Computed values

Ti3TaCoAl5 (P4mm, tetragonal), neutral Al on the Ti site (Al_Ti) (site 2 of 3), 40-atom cell, chemical potentials of the pure elements by r2SCAN+SOC (remark: doubtful: it includes the strain energy of another functional's geometry) => formation energy E_f 0.4 eV
SrTcO3 (Imma, orthorhombic), neutral vacant O site (Va_O) (5-fold site), 30-atom cell, chemical potentials of the pure elements by PBEsol => formation energy E_f 3.9 eV
ordered In0.2Al0.8P0.8Sb0.2 (R3m, rhombohedral), neutral vacant Sb site (Va_Sb), 40-atom cell, chemical potentials of the pure elements by SevenNet-l3i5 (machine-learned potential) => formation energy E_f 1.8 eV
AgAlSe2 (R-3m), neutral Se vacancy, 28-atom cell, from the pure elements by MACE-MPA-0+D3(BJ) (machine-learned potential) => formation energy E_f 2.2 eV
Pd5Al6 (C2/m, monoclinic), neutral Pd on the Al site (Pd_Al) (13-fold site), 33-atom supercell, Al-rich conditions by HSE06 (remark: doubtful: it includes the strain energy of another functional's geometry) => formation energy E_f 2.7 eV
In5Al2N2P5 (Imm2, orthorhombic), neutral P on the N site (P_N) (next to 2 Al and 2 In), 28-atom cell, chemical potentials of the pure elements by SevenNet-l3i5 (machine-learned potential) => formation energy E_f -0.5 eV
Zr4Au3In (P4/mmm), neutral Au vacancy (site 2 of 3), 32-atom cell, from the pure elements by r2SCAN => formation energy E_f 2.7 eV
AuCu5Ga2 (I4/mmm), neutral Cu-on-Ga antisite, 32-atom cell, from the pure elements by optPBE-vdW (remark: doubtful: it includes the strain energy of another functional's geometry) => formation energy E_f 0.0 eV
PtAu8Ag6 (R-3, rhombohedral), neutral vacant Au site (Va_Au) (next to 6 Ag and 7 Au), 30-atom cell, chemical potentials of the pure elements by PET-MAD-S 1.6 (machine-learned potential) => formation energy E_f 0.5 eV
TiSi (Cmmm, orthorhombic), neutral vacant Si site (Va_Si), 32-atom supercell, Ti-rich conditions by r2SCAN => formation energy E_f 0.8 eV
PtNi2Si3 (R3m, rhombohedral), neutral vacant Pt site (Va_Pt), 24-atom cell, chemical potentials of the pure elements by N12 (remark: doubtful: it includes the strain energy of another functional's geometry) => formation energy E_f 2.2 eV
Li2PdTeO6 (R3, rhombohedral), neutral Te on the Pd site (Te_Pd), 40-atom cell, chemical potentials of the pure elements by SevenNet-l3i5 (machine-learned potential) => formation energy E_f -1.9 eV
Sc6CoTe2 (P-62m), neutral Co interstitial, 27-atom cell, from the pure elements by PBEsol => formation energy E_f 0.4 eV
SrAg4In8 (C2/m), neutral Ag-on-In antisite (10-fold site), 26-atom cell, from the pure elements by r2SCAN => formation energy E_f -0.3 eV
MoPd9Ag2 (P4/mmm, tetragonal), neutral O interstitial (O_i), 24-atom cell, chemical potentials of the pure elements by optB88-vdW (remark: doubtful: it includes the strain energy of another functional's geometry) => formation energy E_f -0.1 eV
BaCu2Al3 (P6/mmm, hexagonal), neutral interstitial Al (Al_i), 36-atom cell, chemical potentials of the pure elements by HSE06 (remark: doubtful: it includes the strain energy of another functional's geometry) => formation energy E_f 1.8 eV